Calculated properties

r²SCAN+rVV10 with HSE06 band edges predicts that anti-ThCr2Si2-type Gd₂BiO₂(103) on top of rhombohedral LaCuO₂(011̄2) (remark: this method failed a lab check: a barrier's change between two metals on one substrate; 4f levels left out) has an electron barrier height of 1.90 eV and a hole barrier height of 1.92 eV.
r²SCAN with HSE06 band edges gives CaSi on Si(110), with segregated Zr (remark: this method failed its lab check) an electron barrier height of 0.50 eV and a hole barrier height of 0.62 eV.
r²SCAN with HSE06 band edges predicts that AlGaN₂(0001) contacted by RhTe (remark: this method failed its lab check) has an electron barrier height of 1.14 eV and a hole barrier height of 3.05 eV.
r²SCAN+rVV10 with HSE06 band edges predicts that L10 NbIr(100) on top of cubic GaP(110) (remark: this method failed a lab check: a barrier's change between two metals on one substrate) has an electron barrier height of 1.19 eV and a hole barrier height of 1.03 eV.
r²SCAN+rVV10 with HSE06 band edges predicts that a Cr(110)/AlN(112̄0) stack has an electron barrier height of 2.64 eV.
r²SCAN+rVV10 with HSE06 band edges gives an Al(001)/YF₃(111) stack an electron barrier height of 3.36 eV.
r²SCAN with hybrid band edges gives the a-Nb₀.₈Y₀.₂O₂.₃/4H-SiC interface (remark: a learned potential made the glass; this method failed a lab check: barrier for electrons) a conduction-edge offset (Nb₀.₈Y₀.₂O₂.₃ minus 4H-SiC) of -0.24 eV.
r²SCAN+rVV10 with HSE06 band edges gives a Cu(001)/MgTiO₃(0001) stack an electron barrier height of 1.78 eV.
r²SCAN+rVV10 with HSE06 band edges gives an Os(0001)/La-terminated La₂SiO₅(010) stack an electron barrier height of 2.59 eV.
r²SCAN with hybrid band edges predicts that the a-Sn₀.₈Dy₀.₂O₁.₉/GaN interface (remark: a learned potential made the glass; this method failed a lab check: barrier for electrons; 4f levels left out) has a conduction-edge offset (Sn₀.₈Dy₀.₂O₁.₉ minus GaN) of -0.845 eV.
r²SCAN with HSE06 band edges predicts that 6H-SiC(0001) contacted by VRh₃ (remark: this method failed its lab check) has an electron barrier height of 1.63 eV and a hole barrier height of 1.28 eV.
r²SCAN with hybrid band edges predicts that the a-Be₀.₉Si₀.₁O₁.₁/Si interface (remark: a learned potential made the glass; this method failed its lab check) has a conduction-edge offset (Be₀.₉Si₀.₁O₁.₁ minus Si) of 2.328 eV and a valence-edge offset (barrier for holes from Si into Be₀.₉Si₀.₁O₁.₁) of 5.038 eV.
r²SCAN+rVV10 with HSE06 band edges gives monoclinic MoO₂(101̄) on top of trigonal BaMg₂P₂(0001) (remark: this method failed a lab check: a barrier's change between two metals on one substrate) an electron barrier height of 1.36 eV and a hole barrier height of 0.39 eV.
r²SCAN with HSE06 band edges gives Ge(110) contacted by ScPd₂Ga (remark: this method failed its lab check) an electron barrier height of 0.45 eV and a hole barrier height of 0.20 eV.
r²SCAN with HSE06 band edges predicts that GaSb(100) contacted by MgIr₂ (remark: this method failed its lab check) has an electron barrier height of 0.41 eV and a hole barrier height of 0.13 eV.
r²SCAN with HSE06 band edges predicts that AlN(0001) contacted by Ru₂P (remark: this method failed its lab check) has an electron barrier height of 2.27 eV and a hole barrier height of 3.34 eV.